Al2C6Cl10N2S4 (P-1, #2), at 3 gigapascals / r2SCAN+D3(BJ) (remark: doubtful) / average electron effective mass 2.27 m_0
Cs2HfK2S4 (C222, #21) / DFT-PBEsol (remark: doubtful) / orientationally averaged effective hole mass (harmonic average) 5.863 m_0
AlCo3MoV3 (P-6m2, #187) / RPA@r2SCAN / ΔE_f 0.10 eV atom⁻¹
Co4InNi (P-6m2, #187) / PET-OMat-S (machine-learned potential) (remark: without LO-TO splitting) / top zone-centre optical mode 288 1/cm
C5H5BrNO4Re (P-1, #2), at 3 gigapascals / rVV10 (remark: without LO-TO splitting) / top zone-centre optical mode 3242 1/cm
PbSb2SrZn (Cmc21, #36), cell parameters taken from SrSnZnSb2 / DFT (r2SCAN) / average nearest-neighbor distance ⟨d_NN⟩ 2.941 Å / ⟨d⟩ from the Pb site to its 14 NNs 3.505 Å
C2PbSeZr4 (P-6m2, #187) / MACE-MPA-0 (machine-learned potential) / ΔE_f -0.94 eV atom⁻¹
BiCl6Ga (R-3, #148) / GLLB-SC / average electron effective mass 0.82 m_0
Ge3V5 (P63/mcm, #193), uniaxially strained by -1% along [1-100] / DFT-PBEsol / DOS within ~0.4 eV of E_F 0.965 states/eV per atom / degree of spin polarisation around E_F 1.38 % / maximum spin magnetic moment on a single atom 0.380 μ_B / E_strained − E_unstrained 0.292 meV atom⁻¹ / applied uniaxial stress (σ > 0 for tension) -1.402 GPa
V3NbRu2 (P4/mmm), on the lattice of V3NbFe2 / DFT-PBEsol / average nearest-neighbor distance ⟨d_NN⟩ 2.543 Å / ⟨d⟩ from the Ru site to its 14 NNs 2.710 Å
O (P42/mnm, #136), at 2 gigapascals / LDA+SOC / magnetic moment 1.00 Bohr magnetons per atom
InNp2Pd2 (P4/mbm, #127) / MS-B86bl (remark: not the ground state) / atomic volume 21.8 Å3/atom